compound	symmetry	method	shear modulus [GPa]	Young's modulus [GPa]
yttrium molybdenum oxide YMo₃O₆	#2	DFT (r2SCAN)	92	233
nickel palladium germanide Ni₆Pd₅Ge₆	#38	DFT (r2SCAN)	51	139
cubic perovskite AgNiF₃	-	r2SCAN+U	37	99
Na5In2Ga3O10	P-1	r2SCAN+rVV10	76	190
zirconium niobium gallium germanide ZrNbGaGe₃	#5	DFT (r2SCAN)	95	230
TlNbTeO₆	#46	DFT (r2SCAN)	74	181
Be₂SnSiN₄	#7	DFT (r2SCAN)	131	323
Ba2Sr2As3	I213	DFT (r2SCAN)	18	46
manganese hafnium nitride MnHf₂₉N₄₀	#12	DFT (r2SCAN)	129	320
MgAs₂O₆	#162	r2SCAN+rVV10	95	236
LiAl₅O₂N₄	#10	DFT (r2SCAN)	96	240
scandium zirconium nitride Sc₂Zr₆N₇	#225	DFT (r2SCAN)	141	351
SrCa3Hf4O12	Pmc21	DFT (r2SCAN)	100	250
Sn3O4F4	P21/c	r2SCAN+rVV10	33	82
nickel iridium silicide NiIrSi₄	#41	DFT (r2SCAN)	93	240
cesium bismuth oxide Cs₄Bi₂O₅	#2	r2SCAN+rVV10	9	24
TaRh₆In₅ intermetallic	#65	DFT (r2SCAN)	67	178
lanthanum gallium selenide La₃Ga₂Se₇	#143	r2SCAN+rVV10	23	61
titanium iron silicide TiFe₄Si₃	#229	DFT (r2SCAN)	180	440
cadmium palladium telluride CdPd₂Te₆	#148	r2SCAN+rVV10	19	51
cesium cadmium aluminum arsenide CsCdAl₂As₃	#40	r2SCAN+rVV10	22	57
Mn₂Cr₅SbO₁₂	#164	r2SCAN+U	76	200
thallium dysprosium telluride TlDyTe₂	#166	r2SCAN+rVV10	22	56
niobium molybdenum indium boride Nb₃MoInB₄	#71	r2SCAN+rVV10	114	289